According to r2SCAN+SOC, CaGa2Br8 (C2/m) has a valence-band spin splitting of 0.00 meV, a linear spin-splitting coefficient for holes of 0.00 eV Å, a spin-splitting energy ΔE (CB) of 0.00 meV and a spin-splitting strength α in the conduction band of 0.00 eV Å.